Task: estimate the DFT-PBEsol result for HfAuIn (space group F4̄3m).
Answer: incompressibility 126 GPa

Task: estimate the PET-MAD-S 1.6 (machine-learned potential) result for Ga₂GeSe (space group I4̄2d).
Answer: incompressibility 61 GPa